r²SCAN predicts that PaCoPb (F-43m) has a net magnetization of 0.00 μB per atom. HSE predicts that CdBeSe2 (I-42d, #122) has a net magnetization of 0.00 μB per atom. r2SCAN+U gives Y6Cu11O24 (P-1) (remark: the magnetic order is undecided) a net magnetization of 0.02 μB per atom. r²SCAN predicts that Ca4Pb3Ti3Ta5O24F3 (P1, #1) has a net magnetization of 0.00 μB per atom. r²SCAN predicts that KBaPb2Hf2TiTaS12 (P1, #1) has a net magnetization of 0.00 μB per atom. r²SCAN gives GaHf4Ge3Te4 (P-42m) a net magnetization of 0.00 μB per atom. HSE gives MgZnO2 (Pna21, #33) a net magnetization of 0.00 μB per atom. GGA-PBEsol predicts that Ta5VRe4 (P4/mmm, #123) has a net magnetization of 0.00 μB per atom. r2SCAN+rVV10 predicts that MoTeSe (Pnnm, #58) has a net magnetization of 0.00 μB per atom. r²SCAN gives BeGa2GeN4 (Pmn21, #31) a net magnetization of 0.00 μB per atom. r²SCAN predicts that Hf8S (P-62m, #189) has a net magnetization of 0.00 μB per atom. r2SCAN+rVV10 gives Ga8Bi3Sb5 (P-4, #81) a net magnetization of 0.00 μB per atom. HSE06+D3 gives Ca2Bi2TeI2 (R-3m, #166) a net magnetization of 0.00 μB per atom. r2SCAN+rVV10 predicts that MgPdO3 (R-3, #148) has a net magnetization of 0.00 μB per atom. r²SCAN gives Ba4HfAs4 (P-43n, #218) a net magnetization of 0.00 μB per atom. r2SCAN+rVV10 predicts that Cs2HfGe2O6 (R-3m, #166) has a net magnetization of 0.00 μB per atom. r²SCAN gives CuAg2Zn3 (P-3m1) a net magnetization of 0.00 μB per atom. HSE predicts that LuTiTaO6 (Pna21, #33) has a net magnetization of 0.00 μB per atom. r²SCAN gives AgGaSn2P4 (I-4, #82) a net magnetization of 0.00 μB per atom. r2SCAN+rVV10 gives CsSbTe4 (P21/m, #11) a net magnetization of 0.00 μB per atom. vdW-DF3-opt2 predicts that LiBeN (R3m, #160) has a net magnetization of 0.00 μB per atom. HSE06+D3 gives Mg2P2Se6 (P-31c) a net magnetization of 0.00 μB per atom. HSE gives Ge2Se (Cmmm, #65) a net magnetization of 0.00 μB per atom. r²SCAN predicts that LaSn3 (Cmcm) has a net magnetization of 0.00 μB per atom.